DFT results

| Formula | System | Theory | Remark | Energy of segregation from the slab's innermost layers (negative when energetically favourable) [eV per La] |
|---|---|---|---|---|
| t-HfO$_{2}$ (101) slab in vacuum (P42/nmc, 6 cation layers) | indexed on a 3.6 × 3.6 × 5.2 Å cell, 1×2 cell, bare, doped with 2 La for Hf and 1 O vacancy per 89 Å² cell, dopants in the second cation layer | LDA on r²SCAN+rVV10 geometries | the same calculation in r2SCAN+rVV10 missed its lab check; the doped film is only metastable; the doped film is only metastable with the dopants in the middle | -0.603 |